First-principles data

At the r2SCAN meta-GGA level, the interstitial O₂ molecule in InGaZnO₄ (amorphous, low density, 5.24 g/cm³) (charge 0, as a triplet O2 molecule, with O bonded to no metal, and O bonded to no metal) (remark: a learned potential made the glass) shows a bond length d(O-O) of 1.208 Å, a wavenumber of the highest harmonic normal mode of the defect in a frozen host of 1584 cm⁻¹ and a mean QTAIM charge of those O atoms of -0.02 e. According to HSE06 hybrid DFT, vacancy-compensated HfO₂:Sr (space group Pca21, 6.25 at.% Sr on a cation basis, 3.12% of O sites empty, dopants filling neighboring cation planes ⊥ c in turn) (stress-free, Hf30Sr2O62 cell, single domain, axis 1 the long one and 3 along the polarization as counted from fluorite) (remark: not checked against measurements) has a piezoelectric strain constant d33 of -0.8 pm/V, a piezoelectric strain constant d31 of -2.1 pm/V, a piezoelectric strain constant d32 of -4.0 pm/V, a piezoelectric strain constant d15 of -3.5 pm/V, a piezoelectric strain constant d24 of 5.3 pm/V and a d33,f of a substrate-clamped film along the c axis of -2.63 pm/V. According to RPBE//rev-vdW-DF2, a layer of C₆H₆ adsorbed on the silicon-terminated (210) face of TiSi (indexed with b < c < a) (1.95 nm² cell) (remark: not checked against measurements) has an integral adsorption energy per adsorbate at 4.1 nm⁻² (negative if bound) of 0.33 eV. According to rev-vdW-DF2//r2SCAN+rVV10, the reaction Mo(CO)6 → Mo(CO)5* + CO on TiN(111) with θ(O) = 1 at the next N sites and θ(H) = 1/3 on top of the O (0.93 nm² cell) (remark: r2SCAN+rVV10 missed its lab check on barriers; the saddle may be that of another motion) has an E_TS − E_IS, with the adsorbed state as initial state (IS) of 1.37 eV and a TS energy relative to separated reactants of 0.92 eV. According to DD-PBE0 + transition-state theory with r2SCAN prefactors, oxygen vacancy in amorphous indium–gallium–zinc oxide (In:Ga:Zn atomic ratio 1:1:4) (156-atom sample no. 6) (remark: a learned potential made the glass; not checked against measurements; corrected for the glass's own relaxation) has an Arrhenius activation energy of the defect diffusivity (q = +2, 100–400 °C) of 1.74 eV and a log10 of the diffusion prefactor in cm²/s (charge +2, 100 to 400 °C) of -1.7. At the a collision-limit estimate on ωB97M(2)//PBE0-D3(BJ) with Lindemann falloff level, the gas-phase reaction CH3NC(CH3)NCO → CH3NC(CH3)N + CO (remark: not checked against measurements; a species has a lower, rearranged form; the products need a change of spin) shows a log10 of the upper-bound rate coefficient in s⁻¹ (300 °C, 100 Pa N₂ buffer gas) of -9.4. At the r2SCAN meta-GGA level, wurtzite-type Al₀.₇₅Sc₀.₂₅N with charge-balanced vacancy concentrations of 4.17% on the cation sublattice and 4.17% on the N sublattice (stress-free, one quasi-random Al34Sc12N46 cell) (remark: the same calculation in r2SCAN+rVV10 missed its lab check) shows a squared thickness-mode coupling factor k_t² of 25.1 %. At the r2SCAN+rVV10 level, Hf adatom on freestanding 1H-MoS₂ (monolayer) with one Mo atom substituted by Nb (where it lands) shows an electrons lost by Hf according to Bader charge analysis of 1.17 e, a Hirshfeld spin moment of Hf of 1.87 μB, a net spin moment of 3 μB, a shortest Hf–S interatomic distance of 2.49 Å and a shortest Hf–Nb interatomic distance of 3.26 Å. At the B2GP-PLYP-D3(BJ)//ωB97X-D3(BJ) level, the gas-phase dissociation CuCp(NH3) → CuCp + NH3 (remark: not checked against measurements) shows a BDE at 0 K of 1.51 eV. At the r2SCAN meta-GGA level, C on Si's site next to a vacancy of N in β-Si3N4 (P63/m) (charge -1, on the N site with 3 Si at 1.73 to 1.74 Å) (remark: such values missed their lab check) shows an initial-state ΔBE(N 1s) vs. defect-free crystal (single atom at r = 3.7 Å from defect center) of -0.69 eV, an initial-state ΔBE(N 1s) vs. defect-free crystal (single atom at r = 3.8 Å from defect center) of -0.86 eV and an initial-state ΔBE(N 1s) vs. defect-free crystal (single atom at r = 4.2 Å from defect center) of -0.58 eV. According to PBEsol ΔSCF on r2SCAN+rVV10 geometries, a surface Al atom (bonded to 6 Ni and 4 Al, and to N and Si of the adsorbate; level with the adsorbate-free surface's top heavy atom) beside reacted trisilylamine (split into H7NSi3 (on Al and Ni) and 2 × H (on Ni)) on clean NiAl(110) surface (coverage 1.08 per nm²) (remark: its lab check passed, but had no case like this; its calibration, in a metal, may not carry over; other products may be lower) has an Al 2p3/2 core-level binding energy relative to E_F (calibrated against one experimental peak) of 73.03 eV. According to r2SCAN+rVV10, a free-standing (100) film of 6 cation layers cut from antipolar orthorhombic (Pbca) HfO2 (indexed on a 10.0 × 5.2 × 5.0 Å cell, with 2 HF taken up on each face per 26 Å² cell) (remark: not checked against measurements; sensitive to the arrangement of H) has an absolute value of the vacuum-level discontinuity across the film of 0.00 eV and an ionisation energy minus that of the adsorbate-free film (taken from the bulk valence band edge, mean of both sides) of 0.13 eV. At the r2SCAN on r2SCAN+rVV10 geometries level, the reaction Si-O + H2O → Si-OH + H-O of one molecule with one Si-O bond in glassy Na₂Si₂O₅ (at one 1.57 Å bond picked for a low transition state, with the attacked Si bonded to 4 O, and the leaving O to 1 Si and 3 Na at angles of 92°, 100° and 147° to the bond) (remark: barely checked against measurements; a learned potential made the glass; other bonds change too; probably about 0.2 eV too low, to judge by coupled cluster on molecules; the search is unsure in glasses with a metal; the attacked bond doesn't fully break) shows a relative TS energy ΔE_TS (w.r.t. the gas-phase reactant and guest-free glass) of 0.16 eV. According to r2SCAN-D4//ωB97X-D3(BJ), gaseous BFBr2 (name: dibromofluoroborane) has an ionization energy (adiabatic) of 10.48 eV. At the r2SCAN ΔSCF on r2SCAN+rVV10 geometries level, a surface Ru atom (bonded to 3 H and 9 Ru, and to I of the adsorbate; 0.1 Å above the adsorbate-free surface's top heavy atom; one of 3 alike) beside reacted SiI4 (split into I3Si (on Ru) and I (on Ru)) on H-covered Ru(0001) (θ = 1 ML, fcc sites) (coverage 0.99 per nm²) (remark: its lab check passed, but had no case like this; other products may be lower) shows a Ru 3d5/2 core-level binding energy relative to E_F (calibrated against one experimental peak) of 279.79 eV, a Ru 3d5/2 BE shift from the substrate signal of -0.21 eV, an initial-state contribution to the Ru 3d5/2 core-level shift relative to the substrate peak of -0.15 eV and a final-state contribution to the Ru 3d5/2 core-level shift relative to the substrate peak of -0.06 eV. According to r2SCAN with HSE06 band edges, Pt on Al's site in α-Al2O3 (R-3c) (in the growth that favours it most, with chemical potentials relative to the elements of 0 eV for Pt and -6.62 eV for Al) (remark: an unsure finite-size correction; not checked against measurements) has an E_f(q = -3, E_F = E_VBM) of 20.03 eV. At the transition-state theory on r2SCAN+rVV10 level, the reaction Si2H6(g) → SiH3* + SiH3* (dissociative adsorption) at neighbouring atoms of two dimers in one row (bare Si and bare Si) on otherwise H-terminated Si(001)-(2×1) (2.36 nm² cell) (remark: this method missed its lab check on barriers) shows a log10 of the gas-surface reaction rate in s⁻¹ per free site at a reactant gas pressure of 1 Torr and 400 °C of 2.1, a log10 of the gas-surface reaction rate in s⁻¹ per free site at a reactant gas pressure of 1 Torr and 600 °C of 2.1, a log10 of the gas-surface reaction rate in s⁻¹ per free site at a reactant gas pressure of 1 Torr and 800 °C of 2.1, a log10 of the gas-surface reaction rate in s⁻¹ per free site at a reactant gas pressure of 1 Torr and 1000 °C of 2.2, a log k (base 10, s⁻¹) referenced to the adsorbed state, T = 400 °C of 9.5 and a log k (base 10, s⁻¹) referenced to the adsorbed state, T = 600 °C of 10.0. According to RPBE//rev-vdW-DF2, SiI₂OCH(CH₃)₂ on the silicon-terminated (021) surface of C49-phase TiSi₂ (lattice parameters a < c < b) (remark: the same calculation in rev-vdW-DF2 missed its lab check) has a formation energy referenced to gas-phase CH₄, H₂O, SiH₄, HI and H₂ of 0.70 eV. According to PBE0-D3(BJ)//ωB97X-D3(BJ), the ligand-exchange pathway from WO₂Cl₂ + AlH₃ to WH(O)₂Cl + AlH₂Cl in the gas phase (remark: not checked against measurements) has a 298 K enthalpy of the transition structure for elementary step 2 of 2 on the singlet PES relative to infinitely separated reactants of -86.5 kJ mol⁻¹. According to r2SCAN on PBEsol geometries, amorphous Mo65C35 (melt-quenched) (remark: some light atoms bonded to each other; a learned potential made the glass) has a N(E_F) of 0.52 states/(eV atom). At the r2SCAN+rVV10 level, a fully strained (unrelaxed in-plane) epitaxial Rh layer on Cu(100) (1 monolayer) (remark: a stack has a lower form in a 2×2 cell) shows a vacuum level relative to the Fermi level of 5.33 eV, a shortest distance between the first layer and substrate Cu atoms of 2.63 Å, an average Bader charge of the first-layer atoms of -0.12 e, an unsigned Hirshfeld spin moment per atom in the outermost layer of 0.88 μB and an ε_d − E_F (top layer) of -1.92 eV. According to LAK on r2SCAN geometries, an O atom (neighbours In at 2.17 Å (which has 5 O), In at 2.21 Å (5 O), In at 2.21 Å (5 O), In at 2.25 Å (6 O); 2.99 Å from the defect) at an O vacancy (charge +1; the missing O was bonded to 1 In, 1 Ga and 1 Zn; nearest metals Zn at 1.7 Å, Ga at 2.0 Å, In at 2.2 Å, Ga at 2.8 Å and Zn at 3.5 Å) in amorphous In-Ga-Zn oxide (In:Ga:Zn = 2:1:1) (remark: not checked against measurements; a learned potential made the glass; it may ionize in a larger cell; this form is never the stable one in HSE06) has an A_iso(¹⁷O) of -31.8 MHz, a smallest-magnitude principal value of the ¹⁷O hyperfine tensor of -24.1 MHz, a principal ¹⁷O hyperfine coupling constant of intermediate magnitude of -24.4 MHz and a largest-magnitude principal value of the ¹⁷O hyperfine tensor of -47.0 MHz. According to r2SCAN+rVV10, BF3 adsorbed on Si0.5Ge0.5(100)-(2×1), with one Cl on each dimer atom (coverage 0.82 per nm², intact) (remark: one random arrangement of the alloy) has a shortest adsorbate-surface B(ads)···Cl(surf) contact (non-bonded) of 3.01 Å and a largest B-F bond length change upon adsorption of 0.003 Å. According to r2SCAN+rVV10, the reaction Cl* → Cl(g) (desorption of a radical) at a surface Ga atom on otherwise H-covered GaN(0001) (H on three top atoms in four, a neighbouring Ga bears H, 1.05 nm² cell) has a length of the Ga-Cl bond before it breaks of 2.17 Å. According to ωB97M-V//ωB97X-D3(BJ), the gas-phase dissociative ionization e⁻ + ReOCl → ReCl⁺ + O + 2 e⁻ (remark: not checked against measurements; includes a large, rough spin-orbit shift) has a thermodynamic threshold (T = 0 K) of 14.53 eV. According to HSE06 on r2SCAN geometries, an O atom (bonded to 2 In and 2 Zn at 1.97 to 2.18 Å) in amorphous 2:1:2 indium-gallium-zinc oxide (defect-free, quenched sample 4) (remark: such values missed their lab check; a learned potential made the glass) has a ¹⁷O quadrupole coupling constant (C_Q) of -1.87 MHz. According to optB88-vdW//rev-vdW-DF2, the conversion of surface-bound H₂ to 2 H adatoms on the Ir(111) facet with an EtCp surface density of 1.2 per nm² (1.61 nm² cell) (remark: the same calculation in rev-vdW-DF2 missed its lab check on clean surfaces' barriers; the saddle is mainly another motion than the bond's breaking) has a transition-state energy relative to the adsorbed reactant of 0.16 eV, a reverse activation energy relative to the separately adsorbed products of 0.60 eV and a transition-state energy relative to the gas-phase reactant of 0.05 eV. According to RPBE ΔSCF on r2SCAN+rVV10 geometries, a C atom (in C2H6N; bonded to 3 H and N; one of 2 alike) of reacted Mo(NtBu)2(NMe2)2 (split into C10H24MoN3 (on Mo) and C2H6N (on Mo)) on bare Mo(110) surface (coverage 0.65 per nm²) (remark: its lab check passed, but had no case like this; other products may be lower) has a C 1s core-level binding energy relative to E_F (calibrated against one experimental peak) of 285.45 eV. At the ωB97M-V//ωB97X-D3(BJ) level, the gas-phase reaction NbBr₅⁻ → NbBr₄ + Br⁻ (remark: not checked against measurements; far from the other functionals) shows a dissociation energy (T = 0 K) of 2.27 eV. According to r2SCAN with HSE06 band edges, Cᵢ in rhombohedral YOF (remark: a lower state may be missing; the host's gap may be too narrow) has a charge-state transition level (1+/2+) referenced to the VBM of 3.08 eV, a charge-state transition level (1+/2+) under the CBM of 3.56 eV, a charge-state transition level (0/1+) referenced to the VBM of 3.97 eV and a donor ionization energy (0/1+) of 2.67 eV. According to DLPNO-CCSD(T)/CBS//B3LYP-D4 plus ωB97M-V/SMD solvation with no outer waters, the reaction [Bi(H₂O)₈]³⁺ + SO₄²⁻ ⇌ [Bi(SO₄)(H₂O)₆]⁺ + 2 H₂O in aqueous solution (ligand, in any protonation state: sulfate) (remark: the same calculation in ωB97M-V/SMD missed its lab check; the method's mean absolute error on like measurements is 9.5 log units) has a log10 K_assoc at T = 25 °C of 16.8. At the a collision-limit estimate on r2SCAN-D4//PBE0-D3(BJ) level, the gas-phase reaction SnCl3(OH) → SnCl3 + OH (remark: not checked against measurements) shows a maximum possible log10 k∞ at 200 °C, k∞ in s⁻¹ of -20.1, a maximum possible log10 k∞ at 300 °C, k∞ in s⁻¹ of -13.6 and a maximum possible log10 k∞ at 400 °C, k∞ in s⁻¹ of -9.0.